DFT results

When the band of the antisymmetric deformation of CH3 bonded to C (2 modes per cell) at the reacting site before the step Et* + H* → C2H6 (earlier: C2H6 dissociates at a bond to H) on pristine Ir(111) (1.0 nm² supercell) is calculated with r2SCAN+rVV10 (remark: not checked against measurements), the surface-normal component of the infrared intensity per cell is 2.6 km/mol.
When an In atom (bonded to 6 O; 3.36 Å from the defect) at an O vacancy holding one H (charge -1; as H on metal; the missing O was bonded to 1 In, 1 Ga and 2 Zn; nearest metals Zn at 1.8 Å, Zn at 1.9 Å, Ga at 2.1 Å, In at 2.4 Å and In at 3.4 Å) in amorphous oxide with a metal composition of In:Ga:Zn = 2:3:1 is calculated with LAK on r2SCAN geometries (remark: such values missed their lab check, which had only other elements; a learned potential made the glass; metals trap two of the electrons, and in HSE06 such forms are almost never as stable as charge +1), the nuclear quadrupole interaction constant C_Q(¹¹⁵In) is 170 MHz.
When the reaction Rh(MeCp)(chd)* → Rh(cyclo[CH2CHCHCHCHCH])(MeCp)* + H* on Rh(111) precovered with 10.2 H per nm² (1.57 nm² cell, chd: 1,3-cyclohexadiene) is calculated with harmonic transition-state theory on optB88-vdW//rev-vdW-DF2 (remark: the same calculation in rev-vdW-DF2 missed its lab check on clean surfaces' barriers; any barrier to entering the layer is left out; may be too fast, as any rise to the separated fragments isn't counted), the base-10 logarithm of the reaction probability per incident gas molecule at 300 °C, if not blocked by the layer is -0.1.
When the elementary step MoCl4* → MoCl3* + Cl* on CH3-covered Mo(321) with 7.2 preadsorbed CH3 per nm² (1.11 nm² surface supercell) is calculated with RPBE//rev-vdW-DF2 (remark: the saddle has no imaginary mode on a rigid slab; the layer rearranges into a higher form than its reference, and a lower one may exist; the search may have missed a lower arrangement of the layer), the ETS relative to the gas-phase reactant is 0.21 eV and the transition-state destabilization relative to the clean surface, both energies referenced to the gas (positive = less stable) is 3.94 eV.
We ran r2SCAN+rVV10 on one H2O molecule in amorphous phase of GeSe2 (lowest-energy site in one cell, centered 2.98 Å from the nearest atom of the pristine glass, shortest contact H–Se 2.59 Å) (remark: not checked against measurements; a learned potential made the glass) and found that its E_sol (vs. free gas, < 0 if bound) is -0.51 eV and its zero-point vibrational energy (ZPVE) correction to the solution energy is 0.06 eV.
We ran r²SCAN on an O atom (bonded to 2 In and 1 Ga; 2.29 Å from the defect) at interstitial H (charge -1; as a hydroxyl; nearest metals Ga at 2.5 Å, Ga at 2.7 Å, In at 2.7 Å, In at 2.7 Å and Zn at 2.8 Å) in amorphous In-Ga-Zn oxide (In:Ga:Zn = 1:4:1) (remark: not checked against measurements; a learned potential made the glass; metals trap two of the electrons, and in HSE06 such forms are almost never as stable as charge +1; includes a lasting rearrangement of the glass; without the cell's charged background, about 0.2 eV higher per unit of positive charge; with the core hole its sign may differ) and found that its O 1s XPS binding energy shift (initial-state approximation) referenced to the mean of all O sites in the defect-free film is -0.28 eV and its O 1s binding energy shift in the initial-state approximation, relative to the same atom without the defect is -0.40 eV.
When a Cr dopant on a Hf site (Cr(Hf)) in HZO in Pc, #7 (polar orthorhombic phase, Hf and Zr in alternate (001) planes, charge -2, spin 2, about C1 symmetry, nucleus: Zr with 7 O at 2.05 to 2.24 Å, 3.39 Å from the atom with the most spin) is calculated with DD-PBE0 on HSE06 geometries (remark: hardly checked against measurements for such a metal; the isotropic part is numerically unsure by about 3 MHz; the isotropic part lacks core polarization), the ⁹¹Zr isotropic hyperfine coupling constant is -1.00 MHz.
When V-doped 4H-SiC (P6₃mc, 1.3×10²¹ cm⁻³, 2.78% of Si sites substituted) (neutral dopant in a periodic supercell, quasi-cubic site with 4 C neighbors, undoped r2SCAN lattice parameters, Cs site symmetry, without SOC) is calculated with r²SCAN (remark: not checked against measurements; another form is close in energy, and other methods may prefer it), the average position of the lowest minority-spin V d state in the conduction band above E_VBM is 3.09 eV, the lowest minority-spin conduction-band V d level, bottom relative to E_VBM is 2.36 eV, the maximum energy of the lowest minority-spin V d-like conduction-band resonance above E_VBM is 3.83 eV, the occupancy of the lowest V d level in the conduction band, minority spin is 0.0 % and the share on V of the lowest minority-spin V d level in the conduction band is 60 %.